m-HfO<sub>2</sub>, N–Li defect pair (N<sub>O</sub>–Li<sub>i</sub>), charge +1, spin 1/2, on the O site with 3 Hf at a mean 2.08 Å, about C1 symmetry, nucleus: Hf with 6 O at 2.05 to 2.24 Å and 1 N at 2.14 Å, 2.14 Å from the atom with the most spin
functional: DD-PBE0 on HSE06 geometries
remark: this charge is never the stable one; the isotropic part lacks core polarization
isotropic ¹⁷⁷Hf hyperfine coupling a: -11.7 MHz
axial ¹⁷⁷Hf hyperfine coupling b (A∥ = a + 2b): 1.59 MHz